First-principles data

compound & system & method & remark & 1σ scatter of initial-state O 1s core-level binding-energy shifts over 32 sites, each averaged over the O within 4 Å of the defect, with respect to the same atoms in the defect-free structure [eV] \\
\hline
amorphous In-Ga-Zn oxide (In:Ga:Zn = 3:1:1) & interstitial H (charge -1) & DFT (r2SCAN) & not checked against measurements; a learned potential made the glass; with the core hole its sign may differ; some sites aren't minima in HSE06; some sites include a lasting rearrangement of the glass; most sites probably have a lower form & 0.07 \\